First-principles data

O at a vacancy trap on the Ta sublattice of Ta<sub>5</sub>N<sub>6</sub> (P6<sub>3</sub>/mcm) (energetically most favorable Ta site, O adjacent to 2 Ta and 4 N) was studied in DFT (r2SCAN) (remark: the real crystal is probably full of vacancies, unlike this ideal one), where its vibrational energy ħω of O in the fixed host (lowest of three modes) equals 43 meV, its vibrational energy ħω of O in the fixed host (middle of three modes) equals 77 meV and its vibrational energy ħω of O in the fixed host (highest of three modes) equals 93 meV.